Formula  Space group  Case  Method  Result
O5Sc6  C2/m, No. 12  -  r²SCAN  mean atomic volume 12.1 A^3/atom
F4MgMn  P2_1/c, No. 14  -  r2SCAN+U  bulk modulus K 97 GPa
Al5B6CoO18  P-3, No. 147  temperature: 300  HSE06  lattice thermal conductivity along the c axis at 300 K (BTE, HSE06) 29.98 W m⁻¹ K⁻¹
Cr4GeO18Ti5  P1, No. 1  -  r2SCAN+U, with HSE06's ε∞  wavenumber of the highest vibrational mode at the Brillouin zone center with TO–LO splitting 857 cm-1; birefringence Δn at zero frequency 1.92
B4ReW  P-6m2, No. 187  -  r²SCAN  mean atomic volume 9.3 A^3/atom
CMo2Tc  R-3m, No. 166  spin-orbit: if heavy  isotropic Eliashberg theory in r2SCAN  superconducting transition temperature from isotropic Eliashberg theory 15.4 K
HfSnO4  P21212  -  HSE06  calculated minimum direct band gap 4.88 eV; calculated fundamental gap including spin–orbit effects 4.86 eV
As3InSr3 (001)  Pnma, No. 62  -  r2SCAN+rVV10  surface formation energy 0.65 J m⁻²
AlBa2O5Y (100)  P2_1/m, No. 11  -  r²SCAN  surface formation energy 1.28 J m⁻²
Pt2Ga  Fm-3m  spin-orbit: if heavy  Ziman's formula (on r2SCAN's electron-phonon coupling, with PBEsol's spin-orbit correction)  temperature coefficient of the phonon-limited resistivity at 300 K (r2SCAN, with any spin-orbit correction) 0.348 % per K
Sc2TeSe2  Immm  -  r2SCAN with spin-orbit coupling  signed inversion gap at the r2SCAN level (positive if normal, negative if inverted) 1.37 eV
MgPd3O7  P-1  -  r²SCAN  shear elastic modulus 77 GPa; E 202 GPa
gold monoselenide  P2_1/c, No. 14  start: HSE06  G0W0@HSE06 with spin-orbit coupling  energy margin of the topological classification (G0W0) 0.52 eV; E_inv (G0W0, negative for inverted bands) 0.52 eV
BaInGaS4  I-4  wavelength: 266, thickness: 1200, diameter: 40, bias: 3, gap: HSE06, bands: semilocal  HSE06, with r2SCAN's spin-orbit correction  calculated bandgap of the photodiode absorber 3.38 eV
LiLuFeH6  P63mc  temperature: 300  Boltzmann equation in PET-MAD, on a structure that the potential relaxed and DFT didn't  mean lattice thermal conductivity κL at 300 K (BTE, machine learning potential) 8.16 W m⁻¹ K⁻¹; κL along the highest-κL direction (BTE, MLIP, 300 K) 8.43 W m⁻¹ K⁻¹; smallest eigenvalue of κ_lat (ML potential, phonon BTE, T = 300 K) 8.02 W m⁻¹ K⁻¹; max/min LTC anisotropy at 300 K (MLIP-BTE) 1.05; average isotopically pure lattice thermal conductivity at 300 K (BTE, machine-learning potential) 8.20 W m⁻¹ K⁻¹; mean relative phonon linewidth at 300 K (BTE, machine-learning potential) 3.20 %
LiAl3SiAs2  P3m1  -  r²SCAN  theoretical density 3.07 g/cm³; formation energy with respect to competing phases 26 meV/atom; cohesive energy 3.69 eV per atom
Zr6N5  P4/mmm  (100) surface  r²SCAN  surface formation energy 1.57 J m⁻²
F3O3Ta2  R-3m, No. 166  -  r²SCAN  ΔHf -3.23 eV per atom
Pt2ThSe4  I41/a  gap: G0W0, wavelength: 248, period: 100, width: 30, height: 150  r2SCAN+rVV10 with the gap of G0W0@r2SCAN, with independent particles  248 nm refractive index (RI) of the film 2.86; optical constant k of the film at 248 nm 1.77
CrCu3HoO12Ti3  P1, No. 1  -  r2SCAN+U  bulk modulus K 150 GPa
AgHg2GaTe4  I-42m  temperature: 300  Boltzmann equation in PET-MAD, on a structure that the potential relaxed and DFT didn't  mean relative phonon linewidth at 300 K (BTE, machine-learning potential) 8.04 %
InNY3  Pm-3m, No. 221  -  r²SCAN  λ⟨ω²⟩ (r2SCAN, with any SOC correction) 162 meV²; ω_log (r2SCAN, with any SOC correction) 21.4 meV
W2ReTc  P42/mmc  -  r²SCAN  magnetization M 0.00 μ_B/atom
Al3In2Sb5  C2, No. 5  temperature: 300, bands: hse06, carriers: electrons, doping: 19  strained cells' stresses (r2SCAN+rVV10)  P-wave modulus M as provided to AMSET 90 GPa